We ran r²SCAN on the (10-11) surface of ZrTi6Sb6 (P6/mmm) (4.3 Å film) and found that its work function φ is 4.42 eV.
When BaYIn₂ (P4/mmm) is calculated with GGA-PBEsol, the formation energy per atom is -0.50 eV/atom.
When Fe5CoRh2 (I4/mmm) is calculated with HSE, the calculated VBM–CBM gap is 0.00 eV.
We ran HSE on BaCaSn(001) (Pnma) (19.1 Å thick) and found that its ionisation energy is 2.52 eV.
We ran HISS on NbMoN (P4/nmm) and found that its density of states within about 0.2 eV of the Fermi energy is 0.239 states/eV per atom.
When the Pb_Mg defect (site 3 of 4) in Mg₄Pd₅Sn₆ (Cm) (1-in-12 replacement) is calculated with r²SCAN, the density of states within about 0.4 eV of the Fermi energy is 0.374 states/eV per atom.
We ran MACE-MPA-0 (machine-learned potential) on the neutral V_Al defect (site 3 of 4) in Sr₂Zn₃Al₅ (P4̄m2) (relative to the pure elements, supercell of 30 atoms) and found that its E_f is 1.27 eV.
When Mo2O2Br3Cl5 (P1) is calculated with revTPSS (remark: doubtful: it includes the strain energy of another functional's geometry), the mixing enthalpy with respect to I4 MoOBr₄ and I4 MoOCl₄ is 0.922 meV per atom.
When the (100) surface of ThCuAsO (P4/nmm) (5.9 Å film) is calculated with SG4, the density of states within about 0.2 eV of the Fermi energy is 0.326 states/eV per atom.
When a neutral Zn vacancy (site 1 of 3) in CdHg3Zn4Te8 (Pmm2) (32-atom cell) is calculated with r²SCAN, the average outward movement of the atoms coordinating the defect site is -0.121 Å and the maximum host-atom displacement is 0.244 Å.
We ran HISS on Mg4Rh5Zn (P4/mmm) and found that its density of states within about 0.4 eV of the Fermi energy is 0.336 states/eV per atom.
When In₃Ga₃N₄As₂ (Cm) is calculated with r²SCAN, the cell parameter a is 13.49 Å, the unit cell dimension b is 3.561 Å and the unit cell dimension c is 8.742 Å.